Formula, Space group, Method, Result
monoclinic Al2B4SbPAs4, "Cm, No. 8", hybrid DFT (HSE06), hole mass (harmonic mean over directions) 0.252 m_e; shear modulus (Hill average) 81.61 GPa; Young's modulus (Hill average) 195.9 GPa; highest zone-centre vibration of the computed cell 670.6 cm⁻¹; energy of mixing from AlB2PAs2 and AlB2SbAs2 in the Imm2 structure 16.86 meV/atom; Poisson's ratio (Hill average) 0.200
rhombohedral HfTeHI, "R3m, No. 160", SCAN, hole mass (harmonic mean over directions) 0.604 m_e